When Cl on O's site next to a vacancy of O in monoclinic ZrO2 in P21/c (charge -2, spin 1/2, on the O site with 4 Zr at a mean 2.21 Å and the O site with 3 Zr at a mean 2.09 Å, about C1 symmetry, nucleus: Zr with 7 O at 2.05 to 2.40 Å, 5.65 Å from the atom with the most spin) is calculated with DD-PBE0 on HSE06 geometries (remark: hardly checked against measurements for such a metal; the orbital term is left out, and may be large; the isotropic part lacks core polarization), the axial hyperfine parameter b of ⁹¹Zr (defined by A∥ = a + 2b) is 0.64 MHz.
When a Ge substitutional on Hf in HfZrO4 (HZO) in Pc (polar orthorhombic phase, Hf and Zr in alternate (001) planes, charge -1, spin 1/2, about C1 symmetry, nucleus: Zr with 7 O at 2.06 to 2.29 Å, 3.45 Å from the atom with the most spin) is calculated with PBEsol on HSE06 geometries (remark: this charge is never the stable one; the isotropic part lacks core polarization), the axial hyperfine parameter b of ⁹¹Zr (defined by A∥ = a + 2b) is -0.85 MHz.